DFT results

Q: What does HSE give for Pt6CdAl [P4/mmm] (on the lattice of Pt6InAl)?
A: The N(E) within ~0.2 eV of E$_F$ is 0.543 states/eV per atom.

Task: estimate the r²SCAN result for Sn7Ge5Si2 [Cm].
Answer: average volume per atom 28.2 Å³/atom